Computed values

HSE06+D3 predicts that IrAsS₃ (Pnma, orthorhombic) has a formation energy of -0.40 eV/atom.